DFT results

With r²SCAN, we obtain for Ti3Re8Al (space group P3m1) a density of states within about 0.4 eV of the Fermi level of 0.749 states/eV per atom.

With HSE06, we obtain for the calcium magnesium palladium silicide CaMgPd₂Si₂ (space group P3̄m1, trigonal) a calculated band gap of 0.0 eV.

Calculations on Mn2FeIn3 (space group P4/mmm) with BEEF-vdW (remark: doubtful: it includes the strain energy of another functional's geometry) yield a formation energy of 0.3 eV per atom.

Calculations on C₅H₁₀N₂O₂ (space group C2/c, monoclinic) with rVV10 yield a volume of 7 Å³ per atom.

With HSE06, we obtain for AuZn5 (space group Cmmm) a calculated band gap of 0.0 eV.

With rev-vdW-DF2, we obtain for CaPb2Br6 (space group R-3m) (remark: doubtful: it includes the strain energy of another functional's geometry) a formation energy of -1.5 eV per atom.

Calculations on NaLiRaSnSe4 (space group I-4) with HSE06+BSE yield a median energy of the optical transitions of 5.368 eV.

Calculations on ordered AlP₀.₈₇₅As₀.₁₂₅ (space group Fmm2, orthorhombic) with HSE06 yield a calculated smallest direct gap of 2.244 eV and a hole mass (harmonic mean over directions) of 0.336 m_e.